{"compound": "Sr2PbS4", "space_group": "P2_1/m, No. 11", "method": "TM", "ΔHf [eV/atom]": -1.30}